DFT results

compound & system & theory & remark & O 1s XPS binding energy shift (initial-state approximation) referenced to the mean of all O sites in the defect-free film [eV] & O 1s binding energy shift without final-state effects, relative to the same atom in the absence of the defect [eV] \\
\hline
amorphous indium gallium oxide with an atomic In:Ga ratio of 1:5 & O atom (bonded to 3 Ga; 2.96 Å from the defect) at interstitial H (charge -1; as H on metal; nearest metals Ga at 1.6 Å, In at 2.3 Å, Ga at 3.0 Å, In at 3.1 Å and Ga at 3.2 Å) & r2SCAN & not checked against measurements; a learned potential made the glass; usually not the lowest form at this charge; without the cell's charged background, about 0.2 eV higher per unit of positive charge; with the core hole its sign may differ & 0.40 & -0.06 \\